Simulation summary

According to r2SCAN, O2Sc4Sn3Y2 (#139) has a total spin magnetic moment with spin-orbit coupling of 0.71 μB per formula unit. According to r2SCAN, SSc (#194) has an optical absorption per unit volume of a small spherical particle in water between 400 and 700 nm of 48 μm²/μm³ and an optical absorption per unit volume of a small spherical particle in water between 700 and 1350 nm of 5.9 μm²/μm³. According to r²SCAN+rVV10, As2La3Sb (#71) has an absorptive part of the interband relative permittivity at 3 eV of 10 and an absorptive part of the interband relative permittivity at 5 eV of 8.5. At the r²SCAN+rVV10 level, Ba4GeI3 (P2/c) shows a Ba 5p orbital occupancy per atom of 6.0, a mean energy of the filled barium 5p states measured from the Fermi level of -14.77 eV, a Ge 4s orbital occupancy per atom of 1.7, a mean energy of the filled germanium 4s states measured from the Fermi level of -7.32 eV, a Ge 4p orbital occupancy per atom of 4.4 and a mean energy of the filled germanium 4p states measured from the Fermi level of -1.12 eV. At the r2SCAN level, AlLaRu (#62) shows a reflectivity at 450 nm of 59 %, a reflectivity at 550 nm of 59 %, a reflectivity at 633 nm of 60 % and a reflectivity at 650 nm of 60 %. According to r2SCAN, HfZr6Al (P4/mmm) has a shear modulus of elasticity of 40.4 GPa, an E of 106 GPa, a lateral contraction ratio ν of 0.31, a density ρ of 7.07 g/cm^3, a bulk modulus of elasticity of 94.7 GPa and a universal anisotropic index of 1.3. According to r2SCAN, GaLa2P3Pt4 (#115) has an ε′(633 nm) of 5.6 and an ε_2 at 633 nm of 16. At the r²SCAN+rVV10 level, Ag3Sc3TiTe8 (R-3m) shows an EFG V_zz (Ag) of 0.82 ×10²¹ V/m², an asymmetry parameter of the electric field gradient at Ag of 0.76, an EFG V_zz (Sc) of -0.65 ×10²¹ V/m², an asymmetry parameter of the electric field gradient at Sc of 0.20, an absolute value of eQV_zz/h at the scandium nucleus of 3.44 MHz and a highest Sc NQR frequency of 0.734 MHz. At the HSE06 level, F6MgSnZn (#149) shows a calculated energy gap of 4.97 eV. According to r2SCAN, recoil-free γ-ray resonance absorption by tin-119 in Sn2Zn (#225) has a δ_IS (Sn, rel. to CaSnO3 or SnO2) of 2.70 mm/s and a nuclear quadrupole splitting of Sn of 0.00 mm/s. According to r²SCAN+rVV10, TlAlCl4 (Pnma) has a nearest-neighbour bond length d(Al–Cl) of 2.14 Å and a nearest-neighbour bond length d(Tl–Cl) of 3.27 Å. At the r2SCAN level, B2O6Sr3 (#167) shows an energy spacing of the two uppermost valence bands of 0.00 eV. At the r²SCAN+U level, CsF6FeRb (#119) shows a site-resolved magnetic moment (Fe) of 3.27 μ_B. At the r²SCAN+U level, ZnNiF5 (C2/c) shows a m_e* of 2.30 m_0. According to HSE06, Au3FrSe2 (#164) has a calculated energy gap of 2.57 eV. At the r²SCAN+rVV10 shifted to the HSE06 gap level, I2S2Ti (#12) shows a calculated absorption edge offset above E_g of 0.11 eV, a direct absorption edge (α = 10 μm⁻¹) of 1.79 eV, an α at 589 nm (direct transitions only) of 9.2 per μm and an ideal solar cell efficiency for a 0.5 μm thick absorber with direct absorption only of 26.3 %.